formula & symmetry & case & method & separation of the neighboring copper atoms pulled apart most under tensile loading to 5.5% strain [Å] & separation of the neighboring copper atoms pulled apart most under tensile loading to 6% strain [Å] & separation of the neighboring copper atoms pulled apart most under tensile loading to 6.8% strain [Å] & separation of the neighboring copper atoms pulled apart most under tensile loading to 7.5% strain [Å] \\
\hline
Cu & Fm-3m & ordered alloy with Hf on 1 of 16 Cu sites, neutral Cu15Hf cell of symmetry Im-3m, in tension along [110], other stresses relaxed & r²SCAN & 2.701 & 2.719 & 2.746 & 2.772 \\